Computed values

1. NiB (Cmcm), at 600 K: r2SCAN force from third-order IFCs as % of that from second-order IFCs at classical thermal displacements 23, percent of heat-carrying phonon scattering due to four-phonon processes 17, Wigner coherence term as a percentage of total κL 2
2. FeSnSbO6 (P42nm), at 600 K: r2SCAN+U force from third-order IFCs as % of that from second-order IFCs at classical thermal displacements 18, percent of heat-carrying phonon scattering due to four-phonon processes 6, Wigner coherence term as a percentage of total κL 6
3. KGdTe4 (#125), at 600 kelvin: r2SCAN+rVV10 force from third-order IFCs as % of that from second-order IFCs at classical thermal displacements 30, percent of heat-carrying phonon scattering due to four-phonon processes 10, Wigner coherence term as a percentage of total κL 17
4. SrMg2F6 (#162), at 300 kelvin: r2SCAN force from third-order IFCs as % of that from second-order IFCs at classical thermal displacements 19, percent of heat-carrying phonon scattering due to four-phonon processes 8, Wigner coherence term as a percentage of total κL 7